{"formula": "amorphous InGaZnO4 (cooled at 270 K/ps)", "case": "O atom (bonded to 1 In, 2 Ga and 1 Zn at 1.88 to 2.34 Å), defect-free, quenched sample 5", "xc": "HSE06 on r²SCAN geometries", "remark": "such values missed their lab check; a learned potential made the glass", "C_Q (e²qQ/h) of ¹⁷O [MHz]": -3.16}
{"formula": "a-SiO₂ (4.1 OH/nm²)", "case": "reaction O-H* + hexyne → O-(hexyne·H)* (hexyne = 3-hexyne), 1.45 nm² supercell, gas pressure 10 Pa", "xc": "transition-state theory on ωB97M-V//r²SCAN+rVV10", "remark": "r2SCAN+rVV10 missed its lab check on sticking probabilities; one patch of a glass that a learned potential made; the slab has a lower form", "common logarithm of the net per-site reaction rate in s⁻¹ at 150 °C, competition from other reactions ignored": -12.7, "common logarithm of the net per-site reaction rate in s⁻¹ at 250 °C, competition from other reactions ignored": -10.6, "common logarithm of the net per-site reaction rate in s⁻¹ at 350 °C, competition from other reactions ignored": -9.1, "common logarithm of the net per-site reaction rate in s⁻¹ at 450 °C, competition from other reactions ignored": -8.0}
{"formula": "monoclinic HfO₂", "case": "substitutional N impurity at the O site, O site, CN = 4 (Hf), d_avg = 2.20 Å, M = 1 μB (q = 0), 0 μB (q = -1), metastable at q = 0", "xc": "r2SCAN meta-GGA", "remark": "one charge is never the lowest (negative U); such values missed their lab check", "effective phonon energy ħΩ in charge state 0, along the 0/-1 configuration coordinate [meV]": 26, "Franck–Condon shift d_FC in charge state -1, from the geometry of charge state 0 [eV]": 1.16, "Huang–Rhys factor in charge state -1, starting from the geometry of charge state 0": 31, "effective phonon energy ħΩ in charge state -1, along the 0/-1 configuration coordinate [meV]": 32, "emission linewidth at 0 K for electron capture by the 0 charge state [eV]": 0.53}
{"formula": "reaction HCOOH* → HCO* + OH* on Ru(0001) precovered with 1.3 (EtCp) per nm²", "case": "supercell area of 1.59 nm²", "xc": "harmonic transition-state theory on rev-vdW-DF2", "remark": "this method missed its lab check on clean surfaces' barriers; an adsorbed state may be short-lived", "log10 of the reverse rate coefficient in s⁻¹ per surface site at 300 °C, for unit coverages of the reacting species": 5.0}